{"compound": "AlBiLa6", "space_group": "P4/mmm", "system": "Ga replacing Al, 1 out of 4", "method": "PBEsol", "average DOS within approximately ±0.4 eV of the Fermi level [states/eV per atom]": 1.195}
{"compound": "Zr2ZnSi", "space_group": "Amm2", "system": "(010) surface, 7.6 Å film", "method": "r2SCAN+D3(BJ)", "surface energy [J m-2]": 2.51}
{"compound": "LaTe4Tl5", "space_group": "C2/m", "method": "PET-MAD-S 1.6 (machine-learned potential)", "modulus of rigidity (Hill average) [GPa]": 6.86, "VRH Young's modulus [GPa]": 18.51, "ν_VRH": 0.349, "v_L (polycrystal) [km s⁻¹]": 2.027, "aggregate shear-wave velocity V_S [km s⁻¹]": 0.977, "Θ_D (elastic) [K]": 96.74}
{"compound": "C4TiVZr2", "space_group": "R3m", "method": "r2SCAN", "average DOS within approximately ±0.2 eV of the Fermi level [states/eV per atom]": 0.301}
{"compound": "RuScTa2", "space_group": "Immm", "method": "LDA", "average DOS within approximately ±0.2 eV of the Fermi level [states/eV per atom]": 0.754, "⟨v_F⟩ [10⁵ m/s]": 3.935}
{"compound": "CoRuY2(110)", "space_group": "Fm-3m", "system": "film thickness 14.1 Å", "method": "HSE12s", "calculated bandgap [eV]": 0.00}
{"compound": "table salt(001)", "system": "film thickness 14.0 Å", "method": "r2SCAN", "calculated bandgap [eV]": 5.97, "measured": "bulk NaCl (rock-salt, Fm-3m): band gap = 8.5 eV (approximate)"}
{"compound": "In2Ni4Sr(101)", "space_group": "I4/mcm", "system": "film thickness 5.5 Å", "method": "HSE06", "remark": "doubtful: it includes the strain energy of another functional's geometry", "surface energy [J m-2]": 1.05}
{"compound": "IrLa3Ni2Sn3", "space_group": "P-62m", "method": "HSE06", "average DOS within approximately ±0.2 eV of the Fermi level [states/eV per atom]": 0.301}
{"compound": "lithium cobalt(II) phosphate", "space_group": "C2/c", "system": "neutral vacancy on the O sublattice (3-fold site), 42-atom supercell", "method": "PBEsol", "total spin moment m_s of the cell [Bohr magnetons]": 18, "max. atomic spin moment m_s [Bohr magnetons]": 2.566}
{"compound": "Cd2CsKLi2O4", "space_group": "Cm", "method": "vdW-DF-C09", "m_e* [m_e]": 0.35}
{"compound": "As2In4PSb(100)", "space_group": "I-42m", "system": "film thickness 6.1 Å", "method": "r2SCAN", "remark": "doubtful", "vacuum work function [eV]": 5.04}
{"compound": "Al2InIr3(110)", "space_group": "P4/mmm", "system": "film thickness 8.4 Å", "method": "r2SCAN+rVV10", "calculated bandgap [eV]": 0.00}
{"compound": "Pt8Pd", "space_group": "I4/mmm", "system": "(110) surface, 17.6 Å film", "method": "HSE06", "average DOS within approximately ±0.2 eV of the Fermi level [states/eV per atom]": 1.219}
{"compound": "Nb2O6Ta(001)", "space_group": "P4_2/mnm", "system": "film thickness 17.5 Å", "method": "r2SCAN+D3(BJ)", "vacuum work function [eV]": 3.16}
{"compound": "Al2Co5Ti3", "space_group": "P4/mmm", "method": "r2SCAN", "remark": "doubtful", "atomic volume [Å³/atom]": 12.6}